We ran LDA on r²SCAN+rVV10 geometries on a free-standing (-111) film of 6 cation layers cut from monoclinic (P21/c) HfO2 (bare, doped with 2 Sm for Hf and 1 O vacancy per 44 Å² cell, dopants in the second cation layer) (remark: not checked against measurements; includes a move of the O vacancy to the surface) and found that its Sm solution energy with bixbyite Sm2O3 as source and monoclinic HfO2 as sink is 0.178 eV per Sm and its Δ(E_vac,near − E_vac,far) on doping (faces near to and far from the dopants) is -0.22 eV.